- Si3Ti5 in P63/mcm, hexagonal, substitutional tin on the silicon site, 1 of 12 replaced: r2SCAN meta-GGA substitution energy E_sub 1.5 eV
- Ca2I6Pb in P-31m, trigonal, isolated sheet, 2-layer: vdW-DF3-opt1 E_vac − E_VBM 6.6 eV
- PbSSnTe(010) surface in P21/m, monoclinic, film thickness 8.6 Å: LAK electron affinity 3.3 eV
- Lu4O2S2Te3 in C2, monoclinic: r2SCAN meta-GGA (remark: doubtful: the cell and its end members may not have kept one structure) mixing enthalpy with respect to C2/m Lu4Te3S4 and C2/m Lu4Te3O4 125.4 meV per atom
- BrCs5H4 in C2/m, monoclinic: GGA-PBEsol (remark: doubtful) me* 0.97 m_0
- monoclinic Ag2CO3, substitutional beryllium on the carbon site, 1 of 6 replaced: DD-r2SCANH calculated widest band gap in the vicinity of the Fermi level 1.575 eV, calculated HOMO-LUMO gap 0.676 eV; vs experiment: undoped Ag2CO3 (monoclinic, P21/m): band gap 2.5 eV
- Ga4GeSb2Se in I-42m, tetragonal, substitutional bismuth on the antimony site, 1 of 10 replaced: r2SCANh calculated widest band gap in the vicinity of the Fermi level 0.746 eV, calculated HOMO-LUMO gap 0.746 eV
- Mg2O3Sr(010) surface in Immm, orthorhombic, film thickness 8.3 Å: SevenNet-0+D3(BJ) (machine-learned potential) surface energy σ 1.2 J/m²
- Bi2S4Sb4Te5 in Cm, monoclinic, isolated sheet, 1 ML: PBEsol+D3 hole effective mass (harmonic mean over directions) 0.287 m_0
- BaOSb2Sr3(100) surface in I4mm, tetragonal, film thickness 9.9 Å: HISS calculated bandgap energy 0.7 eV
- Pb7Sn2 in P-31m, trigonal: LAK formation energy per atom 0.1 eV/atom
- Nb2O8TaV in Imm2, orthorhombic: GGA-PBEsol (remark: not the ground state; doubtful) average volume per atom 11 Å³ per atom
- MgY2HfO6 in P21/c, F substituting for O (site 3 of 3), 1 in 24: r2SCAN+D3(BJ)-ATM total spin moment ms of the cell 1 Bohr magnetons, largest local magnetic moment (spin contribution) 0.208 Bohr magnetons
- Ga3GePd4Y2 in P-4m2, tetragonal, neutral yttrium-on-palladium antisite (site 1 of 3), 30-atom supercell, elemental reference states: r2SCAN meta-GGA energy of formation 1.5 eV
- CoCu2Ni3 in P4mm, tetragonal: GGA-PBEsol formation energy per atom 0.0 eV/atom
- hexagonal GePd2: vdW-DF2 electronic DOS in a window of about ±0.4 eV centered on the Fermi energy 0.302 states/eV per atom